Computed values

Q: What does HSE06 give for a (0 1 1)-oriented orthorhombic O$_5$TaV surface in Pnma (terminated by O over a half-occupied layer of O and V, from the bulk band edges)?
A: The EA is 6.60 eV.

Q: What does HSE06 give for a (0 0 1)-oriented tetragonal CaMg$_3$N$_4$Si surface in I4$_1$/a (terminated by Ca over N, from the bulk band edges)?
A: The EA is 0.08 eV.

Q: What does HSE06 give for a (0 0 1)-oriented surface of monoclinic CaGa$_2$O$_4$ (calcium gallate) in P2$_1$/c (terminated by 2 O over O, O, CaGa, CaGa, Ga, Ga, O, O, 2 O, 2 O, O, O, Ga, Ga, CaGa and Ga, from the bulk band edges)?
A: The EA is 3.09 eV.

Q: What does HSE06 give for the (011) surface of K3Zr(SO4)F5·H2O in P21/c (ending in H over K2F2 (out of K2O2F3), F (out of FH), O, half a plane of Zr2H2, F, K, H (out of FH), O2F (out of K2O2F3), FH and O, from the bulk band edges)?
A: The EA is -0.20 eV.

Q: What does r²SCAN give for a (0001)-oriented trigonal GeNa$_2$O$_6$Te surface in P-31c (terminated by Na over 3 O, from the bulk band edges)?
A: The EA is 1.43 eV.

Task: estimate the HSE06 result for a (0 1 0)-oriented monoclinic MgNb$_3$O$_8$ surface in Cm (terminated by a half-occupied layer of MgNb$_3$O$_8$ over MgNb$_3$O$_8$, from the bulk band edges).
Answer: EA 3.42 eV

Task: estimate the r2SCAN+rVV10 result for a (0 1 0)-oriented triclinic C$_{24}$H$_{24}$Cl$_6$Cu$_2$N$_4$O$_8$ surface in P-1 (terminated by H (out of CH$_2$) over H (out of CH), C (out of CH$_2$), H (out of CH), Cl (out of HCl), CO (out of C$_3$OH), a half-occupied layer of H, Cl (out of N$_2$Cl) and C, from the bulk band edges).
Answer: EA 4.17 eV

Q: What does r²SCAN give for a (0 1 1)-oriented orthorhombic Ba$_3$O$_7$Sr$_4$ surface in Immm (terminated by a half-occupied layer of Ba over O, Ba, O and Sr, from the bulk band edges)?
A: The EA is 0.13 eV.